Computed values

monoclinic RuSbS (space group P2_1/c, no. 14), Sb-121 Moessbauer spectrometry; r2SCAN; isomer shift at Sb nuclei (InSb standard): -0.36 mm/s; e²qQ for Sb: -16.87 mm/s; EFG Vzz (Sb): 38.5 ×10²¹ V/m²; EFG asymmetry (Sb): 0.16
chalcopyrite MgGeSb2, Sb-121 Moessbauer spectrometry; r2SCAN+rVV10; isomer shift at Sb nuclei (InSb standard): 0.31 mm/s; e²qQ for Sb: 15.49 mm/s; EFG Vzz (Sb): -35.3 ×10²¹ V/m²; EFG asymmetry (Sb): 0.69
Ni2SbSe3 (space group R-3m), 121Sb Mössbauer spectrum; r2SCAN+rVV10; isomer shift at Sb nuclei (InSb standard): -3.62 mm/s; e²qQ for Sb: 1.50 mm/s; EFG Vzz (Sb): -3.42 ×10²¹ V/m²; EFG asymmetry (Sb): 0.00
orthorhombic ordered K2AuSb0.5As0.5 (space group Amm2, no. 38), Sb-121 Moessbauer spectrometry; r2SCAN+rVV10; isomer shift at Sb nuclei (InSb standard): 1.21 mm/s; e²qQ for Sb: 6.42 mm/s; EFG Vzz (Sb): -14.7 ×10²¹ V/m²; EFG asymmetry (Sb): 0.11